r²SCAN predicts that a Mn-for-Ga substitution complexed with interstitial N in wurtzite GaN (charge -1, Cs symmetry, local vibrational mode: the 3rd highest of 3, in a phonon gap) has a share of the mode's kinetic energy (on an N 1.43 Å from the defect's N) of 0.41, a share of the mode's kinetic energy (on the defect's N) of 0.35, a share of the mode's kinetic energy (on a Mn 1.92 Å from the defect's N) of 0.05 and an angle of the motion from the c axis (for the defect's N) of 31 degrees.